Computed values

ferroelectric orthorhombic HfO₂, Y–Y defect pair (YHf–YHf)
functional: PBE0
remark: the host may rearrange around Y_Hf–Y_Hf(+2); the host may rearrange around Y_Hf–Y_Hf(+1)
(+2/+1) thermodynamic transition level above the valence band edge: 0.82 eV

LiVO₂(TeO₃) (space group P2₁2₁2₁, #19), Co dopant on a Li site (Co_{Li})
functional: HSE
remark: further charges may be stable
(+4/+1) thermodynamic transition level above the valence band edge: 0.88 eV
(+4/+1) thermodynamic transition level below the conduction band edge: 3.14 eV
(+1/0) thermodynamic transition level above the valence band edge: 2.39 eV
(+1/0) thermodynamic transition level below the conduction band edge: 1.63 eV

beta-Si₃N₄ (space group P6₃/m, #176), N self-interstitial (Nᵢ)
functional: HSE
(−1/−3) thermodynamic transition level above the valence band edge: 3.68 eV
(−1/−3) thermodynamic transition level below the conduction band edge: 2.09 eV

SrCa2P2 (space group P-3m1), Ca vacancy
functional: r2SCAN+rVV10 with HSE06 band edges
(−1/−2) thermodynamic transition level above the valence band edge: 0.69 eV
(−1/−2) thermodynamic transition level below the conduction band edge: 1.63 eV

Ba₂WO₅ (space group Pnma, #62), O vacancy (VO), 4a (0, 0, 0)
functional: r2SCAN with HSE06 band edges
remark: further charges may be stable
(+2/+1) thermodynamic transition level above the valence band edge: 3.45 eV
(+2/+1) thermodynamic transition level below the conduction band edge: 0.80 eV

CdGa₄P₄S (space group R3m, #160), P vacancy (VP), 3a (0, 0, 0.05)
functional: DD-RSH-CAM
remark: further charges may be stable
(+3/+1) thermodynamic transition level above the valence band edge: 0.34 eV
(+3/+1) thermodynamic transition level below the conduction band edge: 2.17 eV
(+1/0) thermodynamic transition level above the valence band edge: 1.46 eV
(+1/0) thermodynamic transition level below the conduction band edge: 1.05 eV
(0/−1) thermodynamic transition level above the valence band edge: 1.53 eV
(0/−1) thermodynamic transition level below the conduction band edge: 0.98 eV

Lu₂Ge₂O₇ (space group P1̄, #2), N dopant on an O site (NO), Wyckoff site 2i, x = 0.04, y = 0.9, z = 0.64
functional: HSE
(+3/+2) thermodynamic transition level above the valence band edge: 0.73 eV
(+3/+2) thermodynamic transition level below the conduction band edge: 4.57 eV
(0/−1) thermodynamic transition level above the valence band edge: 2.13 eV
(0/−1) thermodynamic transition level below the conduction band edge: 3.18 eV

high-temperature clinoenstatite (MgSiO3) (space group C2/c), Co on Mg's site, site 4e at 0 0.1 0.25
functional: r2SCAN with HSE06 band edges
remark: further charges may be stable
(+2/+1) thermodynamic transition level above the valence band edge: 0.06 eV
(+2/+1) thermodynamic transition level below the conduction band edge: 6.52 eV
(+1/0) thermodynamic transition level above the valence band edge: 1.96 eV
(+1/0) thermodynamic transition level below the conduction band edge: 4.62 eV
(0/−1) thermodynamic transition level above the valence band edge: 5.67 eV
(0/−1) thermodynamic transition level below the conduction band edge: 0.91 eV

Sr₂V₂O₇ (space group C2/m, #12), interstitial H (Hᵢ)
functional: HSE
(+1/0) thermodynamic transition level above the valence band edge: 3.11 eV
(+1/0) thermodynamic transition level below the conduction band edge: 1.78 eV

CaB₄O₇ (space group Pmn2₁, #31), C dopant on an O site (CO), Wyckoff position 4b at (0.23, 0.86, 0.66)
functional: r2SCAN with HSE06 band edges
remark: further charges may be stable
(0/−1) thermodynamic transition level above the valence band edge: 2.99 eV
(0/−1) thermodynamic transition level below the conduction band edge: 5.60 eV
(−1/−2) thermodynamic transition level above the valence band edge: 5.16 eV
(−1/−2) thermodynamic transition level below the conduction band edge: 3.43 eV

příbramite (CuSbSe₂), N dopant on a Se site (NSe), 4c position, (x, y, z) = (0.12, 0.25, 0.32)
functional: r2SCAN+rVV10 with HSE06 band edges
(0/−1) thermodynamic transition level above the valence band edge: 0.02 eV
(0/−1) thermodynamic transition level below the conduction band edge: 1.18 eV

vysotskite (PdS), interstitial H (Hᵢ)
functional: r2SCAN with HSE06 band edges
(+1/0) thermodynamic transition level above the valence band edge: 0.83 eV
(+1/0) thermodynamic transition level below the conduction band edge: 0.02 eV

alpha-ZrI₂, Te dopant on an I site (TeI), Wyckoff 2e, x = 0.95, y = 0.25, z = 0.65
functional: HSE
(0/−1) thermodynamic transition level above the valence band edge: 0.52 eV
(0/−1) thermodynamic transition level below the conduction band edge: 0.13 eV

Mg₃Se₂S (space group Cc, #9), Se vacancy (VSe), 4a (0.38, 0.08, 0.13)
functional: HSE
remark: further charges may be stable
(+2/0) thermodynamic transition level above the valence band edge: 2.09 eV
(+2/0) thermodynamic transition level below the conduction band edge: 1.76 eV

RbBaScSi₃O₉ (space group P2₁/c, #14), Al dopant on a Si site (AlSi), Wyckoff 4e, x = 0.25, y = 0.75, z = 0.82
functional: r2SCAN with HSE06 band edges
remark: further charges may be stable
(0/−1) thermodynamic transition level above the valence band edge: 1.87 eV
(0/−1) thermodynamic transition level below the conduction band edge: 4.63 eV

SrTaF₇ (space group P2₁/m, #11), Er dopant on a Sr site (ErSr)
functional: r2SCAN with HSE06 band edges
remark: further charges may be stable; 4f levels left out
(+1/0) thermodynamic transition level above the valence band edge: 6.01 eV
(+1/0) thermodynamic transition level below the conduction band edge: 1.83 eV